Calculated properties

α-SnSe (Pnma), -1.2% biaxial strain in the (100) plane / rev-vdW-DF2 / E(ε) − E(0) 2.235 meV per atom / average of the two in-plane principal stresses (tension taken as positive) -1.090 GPa
trigonal ordered Mg0.5Zn0.5O (No. 156), +1.5% equibiaxial strain in (11-20), other strain components zero / PET-MAD-S 1.6 (machine-learned potential) / E(ε) − E(0) 4.599 meV per atom / average of the two in-plane principal stresses (tension taken as positive) 4.073 GPa
Pb2TiSnO6 (P4mm), +3.6% biaxial strain in the (110) plane, other dimensions held / DFT-PBEsol (remark: doubtful) / E(ε) − E(0) 26.57 meV per atom
S2Zr, nanosheet, uniaxially strained by -1.5% along a shortest lattice vector / WC / E(ε) − E(0) 2.138 meV per atom / σ2D (uniaxial, tensile positive) -1.221 N/m
monoclinic O6Ti2Zr (No. 5), +1.5% equibiaxial strain in (100), other strain components zero / rigid-ion Morse (force field) (remark: doubtful) / E(ε) − E(0) 5.518 meV per atom / average of the two in-plane principal stresses (tension taken as positive) 2.631 GPa
rhombohedral Al2NP (No. 160), +1% [1-100] uniaxial strain / DFT (LDA) / E(ε) − E(0) 0.497 meV per atom / uniaxial stress σ (positive in tension) 1.223 GPa
tetragonal GaSe (No. 140), -1.2% [110] uniaxial strain / MACE-MPA-0 (machine-learned potential) / E(ε) − E(0) 0.542 meV per atom / uniaxial stress σ (positive in tension) -0.601 GPa
monoclinic Al3N8Ta3 (No. 6), (001) plane strained biaxially by -0.75% / MACE-MPA-0 (machine-learned potential) / E(ε) − E(0) 0.922 meV per atom / average of the two in-plane principal stresses (tension taken as positive) -1.520 GPa
In2GeSiO7 (Cm), -2% uniaxial strain along [010] / SevenNet-l3i5 (machine-learned potential) / E(ε) − E(0) 1.778 meV per atom / uniaxial stress σ (positive in tension) -2.191 GPa
tetragonal Al5CuW2 (No. 123), (110) plane strained biaxially by -0.8% / PET-MAD-S 1.6 (machine-learned potential) / E(ε) − E(0) 2.396 meV per atom / average of the two in-plane principal stresses (tension taken as positive) -3.282 GPa
tetragonal Al2BiLaO6 (No. 121), +1.5% [100] uniaxial strain / DFT (r2SCAN) / E(ε) − E(0) 2.175 meV per atom / uniaxial stress σ (positive in tension) 4.500 GPa
monoclinic PtS4Zr (No. 10), uniaxial strain ∥ [010]: +3%, transverse dimensions constant / vdW-DF-C09 (remark: doubtful: it includes the strain energy of another functional's geometry) / E(ε) − E(0) 9.727 meV per atom